Calculated properties

amorphous InGaZnO₄, Zn atom (neighbours O at 1.93, 1.98 and 2.02 Å; H at 1.66 Å; nearest metal Ga at 2.89 Å; 1.66 Å from the defect) at interstitial H (charge -1; as H on metal; nearest metals Zn at 1.7 Å, Zn at 1.7 Å, Ga at 2.2 Å, In at 2.8 Å and In at 3.0 Å) by DFT-r2SCAN (remark: not checked against measurements; a learned potential made the glass; usually not the lowest form at this charge; without the cell's charged background, about 0.2 eV higher per unit of positive charge; with the core hole its sign may differ) => initial-state Zn 1s binding-energy shift (relative to its element's mean in the defect-free film) 0.47 eV, initial-state Zn 1s binding-energy shift (relative to the same atom without the defect) -0.43 eV